crystal & space group & case & method & result \\
\hline
MoAl31Bi16Sb16 & C2 & - & r²SCAN+rVV10 & density 5.29 g/cm³; formation energy ΔE$_{cp}$ relative to the most competing phases 89 meV atom⁻¹; crystal binding energy relative to isolated atoms 3.30 eV/atom \\
Ni$_{4}$ScP$_{2}$ & P4$_{2}$/mnm & hydrogen in an interstitial position & r²SCAN & binding energy E$_{b}$ of one inserted H atom -0.29 eV; volume change on inserting one H atom 4.0 Å3; net spin moment change of the simulation cell after inserting one hydrogen atom 0.00 μ_B \\
Li5InSe4 & P21/m & - & DD-r²SCANH with spin-orbit coupling & computed band-gap energy 3.37 eV \\
HfCa$_{6}$O$_{8}$ & Fm$\bar{3}$m & - & r²SCAN & computed band-gap energy 4.70 eV \\